DFT results

Compound  Symmetry  System  Method  Remark  Result
C8H10P2  P21/c, monoclinic  -  M06-SX  -  computed band gap Eg 4.86 eV
TiNbS  P4/nmm, tetragonal  -  DFT (LDA)  doubtful: it includes the strain energy of another functional's geometry  E_form -1.10 eV atom⁻¹
Sc2TiIn  P4/mmm, tetragonal  -  DFT (LDA)  -  E_form -0.22 eV atom⁻¹
GeAs2S2Te2  Pmm2, orthorhombic  in the GeSb2S2Te2 lattice  DFT (r2SCAN)  -  average distance from each atom to its closest neighbor 2.433 angstrom; mean first-shell distance at the As site 2.914 angstrom
Hf3SSe3Te2  P3m1, trigonal  -  r2SCAN+D3(BJ)  -  mean atomic volume 26.4 Å^3/atom
Na2ZnGeTe4  I-4  -  DFT (r2SCAN)  -  E_form -0.60 eV atom⁻¹
MnGeS4  C2/m, monoclinic  -  hybrid DFT (HSE06)  doubtful  computed band gap Eg 0.23 eV
ScCo2Ga2  I4/mmm, tetragonal  -  PET-OMat-S (machine-learned potential)  -  min. optical phonon freq. at Γ (imag. as negative) 81.27 cm-1
Ba6Zn2HgIn3  Immm, orthorhombic  -  DFT-PBEsol  -  mean atomic volume 34.7 Å^3/atom
GeH3F2NOS  P-1, triclinic  pressure: 0.5 GPa  DFT (LDA)  -  computed min. direct gap 5.232 eV
kyanite (Al2SiO5)  -  uniaxially strained by +3% along [010]  DFT (r2SCAN)  -  electron band mass 0.41 m0
C2H6Zn  P21/c, monoclinic  -  DFT (LDA)  doubtful  directionally averaged hole effective mass (harmonic mean) 1.941 m0
Fe7Mo6  R-3m  -  DFT-PBEsol  doubtful  net magnetic moment μ 0.25 μB/atom
YSc3Sb3Te  Immm, orthorhombic  ordered Immm structure with 42% unlike-atom pairs  DFT-PBEsol  -  average DOS within approximately ±0.4 eV of the Fermi level 0.346 states/eV per atom; energy per atom referenced to the Amm2 atomic arrangement -0.063 meV per atom
ScCu4Sn  F-43m, cubic  -  WC  -  average DOS within approximately ±0.2 eV of the Fermi level 0.684 states/eV per atom
U3Os2NiAl3  P-62m, hexagonal  -  MACE-MPA-0 (machine-learned potential)  -  elastic stiffness constant C44 63.82 GPa; VRH Poisson's ratio 0.319; polycrystalline longitudinal sound velocity 4.048 km s⁻¹; polycrystalline shear wave velocity 2.088 km s⁻¹; Debye temperature derived from elastic moduli 265.3 K